Computed values

Compound & System & Functional & Remark & Initial-state Ga 1s binding energy relative to the average for gallium in the defect-free film [eV] & Change in the atom's initial-state Ga 1s binding energy on introducing the defect [eV] \\
\hline
InGaZnO₄ with an amorphous structure & Ga atom (bonded to 5 O; 3.41 Å from the defect) at interstitial H (charge -1; as H on metal; nearest metals Zn at 1.6 Å, Zn at 1.8 Å, In at 2.7 Å, In at 2.7 Å and Zn at 3.2 Å) & r2SCAN meta-GGA & not checked against measurements; a learned potential made the glass; usually not the lowest form at this charge; includes a lasting rearrangement of the glass; without the cell's charged background, about 0.2 eV higher per unit of positive charge; with the core hole its sign may differ & -0.16 & -0.01 \\
Ga₂O₃ with an amorphous structure & Ga atom (with a share of the trapped electrons; neighbours O at 1.90, 1.90, 1.92 and 2.25 Å; nearest metal Ga at 2.48 Å; 1.78 Å from the defect) at an O vacancy (charge 0; the missing O was bonded to 4 Ga; nearest metals Ga at 1.5 Å, Ga at 1.8 Å, Ga at 2.3 Å, Ga at 2.3 Å and Ga at 3.4 Å) & r2SCAN meta-GGA & not checked against measurements; a learned potential made the glass; with the core hole its sign may differ & -0.20 & -0.12 \\
amorphous phase of In-Ga-Zn-O with 1:3:2 cation stoichiometry & Ga atom (bonded to 5 O; 3.91 Å from the defect) at an O vacancy (charge 0; the missing O was bonded to 2 In, 1 Ga and 1 Zn; nearest metals In at 1.4 Å, Ga at 1.6 Å, In at 2.5 Å, Zn at 2.6 Å and Ga at 3.7 Å) & r2SCAN meta-GGA & not checked against measurements; a learned potential made the glass; with the core hole its sign may differ & -0.67 & -0.14 \\
amorphous In-Ga-Zn oxide (In:Ga:Zn = 2:1:1) & Ga atom (bonded to 4 O; 3.54 Å from the defect) at an O vacancy holding one H (charge -1; as H on metal; the missing O was bonded to 3 In and 1 Zn; nearest metals Ga at 1.6 Å, In at 1.7 Å, In at 2.4 Å, Zn at 3.0 Å and In at 3.6 Å) & r2SCAN meta-GGA & not checked against measurements; a learned potential made the glass; metals trap two of the electrons, and in HSE06 such forms are almost never as stable as charge +1; without the cell's charged background, about 0.2 eV higher per unit of positive charge; with the core hole its sign may differ & -0.40 & 0.00 \\
amorphous phase of In-Ga-Zn-O with 2:1:2 cation stoichiometry & Ga atom (bonded to 4 O; to 5 O without the defect; 2.42 Å from the defect) at interstitial H (charge +1; as a hydroxyl; nearest metals Ga at 2.4 Å, In at 2.4 Å, In at 2.7 Å, Zn at 2.8 Å and Zn at 3.0 Å) & r2SCAN meta-GGA & not checked against measurements; a learned potential made the glass; without the cell's charged background, about 0.2 eV higher per unit of positive charge; with the core hole its sign may differ & 0.04 & 0.08 \\
amorphous indium gallium oxide with an atomic In:Ga ratio of 3:1 & Ga atom (neighbours O at 1.80, 1.83 and 1.85 Å; H at 1.69 Å; nearest metal Ga at 3.11 Å; 1.69 Å from the defect) at an O vacancy holding one H (charge +1; as H on metal; the missing O was bonded to 2 In and 2 Ga; nearest metals Ga at 2.0 Å, In at 2.1 Å, Ga at 2.3 Å, In at 2.7 Å and Ga at 3.3 Å) & r2SCAN meta-GGA & not checked against measurements; a learned potential made the glass; without the cell's charged background, about 0.2 eV higher per unit of positive charge; with the core hole its sign may differ & 0.03 & 0.30 \\
amorphous phase of In-Ga-Zn-O with 1:2:1 cation stoichiometry & Ga atom (neighbours O at 1.83, 1.85 and 1.89 Å; H at 1.61 Å; nearest metal Ga at 2.98 Å; 1.61 Å from the defect) at an O vacancy holding one H (charge +1; as H on metal; the missing O was bonded to 1 In, 2 Ga and 1 Zn; nearest metals Ga at 1.8 Å, In at 2.0 Å, Ga at 2.5 Å, Zn at 2.6 Å and Ga at 3.7 Å) & r2SCAN meta-GGA & not checked against measurements; a learned potential made the glass; without the cell's charged background, about 0.2 eV higher per unit of positive charge; with the core hole its sign may differ & 0.12 & 0.39 \\
amorphous phase of In-Ga-Zn-O with 4:2:3 cation stoichiometry & Ga atom (bonded to 5 O; 3.59 Å from the defect) at an O vacancy (charge 0; the missing O was bonded to 2 In and 1 Ga; nearest metals Ga at 1.4 Å, In at 1.8 Å, In at 2.3 Å, Zn at 2.7 Å and Zn at 3.4 Å) & r2SCAN meta-GGA & not checked against measurements; a learned potential made the glass; with the core hole its sign may differ & 0.14 & -0.17 \\